DFT results

Compound & Method & Work of separation [J/m²] & Shortest distance across [Å] & Interface dipole [eV] \\
\hline
orthorhombic InOF(100)/tetragonal CuGaSe$_2$(110) interface & r²SCAN+rVV10 & 0.866 & 1.86 & 0.897 \\